First-principles data

HfRh6Sb in P4/mmm, neutral Sb vacancy, 32-atom cell | DFT-PBEsol | average DOS within approximately ±0.4 eV of the Fermi level: 0.868 states/eV per atom
Au5Ca4Si3 in Cm, Ge(Si) (site 3 of 3), on 1 of 9 sublattice sites | DFT-r2SCAN | average DOS within approximately ±0.4 eV of the Fermi level: 0.305 states/eV per atom
ZnSnBaSb2 in Cc | EV93 | average DOS within approximately ±0.4 eV of the Fermi level: 0.136 states/eV per atom
ZnRhCa in C2/m, neutral Rh(Zn), 36-atom simulation cell | vdW-DF-cx | average DOS within approximately ±0.4 eV of the Fermi level: 0.575 states/eV per atom
CuZrSc4 in P4/mmm, Pt(Cu), on 1 of 4 sublattice sites | vdW-DF3-opt1 | average DOS within approximately ±0.4 eV of the Fermi level: 1.344 states/eV per atom
Al4RhLaSi2 in P4/mmm | DFT-HSE06 | average DOS within approximately ±0.4 eV of the Fermi level: 0.239 states/eV per atom
Ag6SrBa2 in P6/mmm | TASK | average DOS within approximately ±0.4 eV of the Fermi level: 0.341 states/eV per atom
BiY6O12 in R-3, S(O) (3-fold site), 8.33% S-doped | DFT-PBEsol | average DOS within approximately ±0.4 eV of the Fermi level: 0.318 states/eV per atom
NiLa2N2 in I4/mmm, neutral V(Ni), 25-atom simulation cell | r²SCAN+rVV10 | average DOS within approximately ±0.4 eV of the Fermi level: 0.367 states/eV per atom
Hf6TiN7 in I4/mmm, Zr substituting for Hf (site 1 of 3), 16.7% Zr | DFT-PBEsol | average DOS within approximately ±0.4 eV of the Fermi level: 0.329 states/eV per atom
AlNi4Ge in Pmc21, Tl(Al), on 1 of 4 sublattice sites | HISS | average DOS within approximately ±0.4 eV of the Fermi level: 0.256 states/eV per atom
TiRh3 in Pm-3m, Re substituting for Ti, 1 in 8 | vdW-DF-C09 | average DOS within approximately ±0.4 eV of the Fermi level: 0.776 states/eV per atom
V2MnCo9 in P4/mmm, neutral Co-on-Mn antisite, 48-atom cell | DFT-PBEsol | average DOS within approximately ±0.4 eV of the Fermi level: 1.262 states/eV per atom | spin polarization near the Fermi level: 13.18 % | cell spin magnetic moment: 8.818 μ_B | highest spin moment of any atom: 1.814 μ_B
delta-molybdenum mononitride in P63mc, Ge(Mo) (site 1 of 2), on 1 of 16 sublattice sites | r²SCAN+SOC | average DOS within approximately ±0.4 eV of the Fermi level: 0.434 states/eV per atom
Mo2Nb2TaSi10 in Fmmm, neutral Nb(Mo), 45-atom simulation cell | DFT-HSE06 | average DOS within approximately ±0.4 eV of the Fermi level: 0.224 states/eV per atom
Pd2SeS3 in P21 | rev-vdW-DF2 (remark: doubtful: it relaxed to a cell whose proportions differ from the given one's by over 8%) | average DOS within approximately ±0.4 eV of the Fermi level: 0.264 states/eV per atom